| crystal | system | functional | result |
|---|---|---|---|
| gaseous Si(OtBu)2 | name: bis(tert-butoxo)silicon | ωB97M-V without VV10//ωB97X-D3(BJ) | dipole moment μ 2.01 D |
| an isolated pair of neutral Sn and Sb atoms | lowest electronic state found, positive if the Sb end is positive | scalar-relativistic r²SCAN | μ at 2.4 Å separation -1.23 D |